Calculated properties

crystal & space group & system & method & remark & result \\
\hline
a free-standing (111) film of 6 cation layers cut from polar orthorhombic (Pca21) ZrO2 & - & polar axis c, with 1 × (OH⁻ added on the positive face and H⁺ added on the negative face), doped with 2 La for Zr and 1 O vacancy per 46 Å² cell, dopants in the outermost cation layer at the polarization's positive face & PBEsol on r²SCAN+rVV10 geometries & not checked against measurements & reaction energy for La doping that consumes hexagonal La$_2$O$_3$ and yields monoclinic ZrO$_2$ -1.032 eV per La \\
zinc-blende ZnS & F-43m, cubic & substitutional iridium impurity at the zinc site & HSE06 & - & ZPL energy for electron capture by the +1 charge state 2.44 eV; relaxation energy E$_{rel}$ (electron capture, initial charge +1) 0.38 eV; mean phonon energy ħω for electron capture at q = +1 38 meV; lower bound on the Huang–Rhys factor S for electron capture in charge state +1 9.9; classical barrier height E$_b$ for radiationless electron capture at defect charge +1 2.80 eV; free-to-bound emission peak (radiative electron capture, initial q = +1) 2.06 eV \\
α-quartz SiO2 & P3221 & S on O's site next to Sn on Si's site, charge +1, spin 1/2, about C1 symmetry, nucleus: S with 1 Si at 2.17 Å and 1 Sn at 2.45 Å, part of the defect and with the most spin & HSE06 & the isotropic part lacks core polarization & smallest-magnitude principal value of the ³³S hyperfine tensor -62.4 MHz; intermediate-magnitude principal value of the ³³S hyperfine tensor -65.1 MHz; ³³S HFC tensor principal component (largest in magnitude) 187 MHz \\
Mo(cyclo[CCHCHCHCH]) adsorbed on Si-terminated Mo3Si(110) precovered with 20.7 Si per nm² & - & 1.35 nm² cell & rev-vdW-DF2 & the surface itself rearranges; the layer rearranges into a lower form than its reference; an adsorbed state may be short-lived; the layer is metastable & q$_{ads}$ (Bader) -0.42 e; work function change upon adsorption, ΔΦ -0.54 eV; highest unscaled harmonic adsorbate frequency ω$_{max}$ 3147 cm⁻¹ \\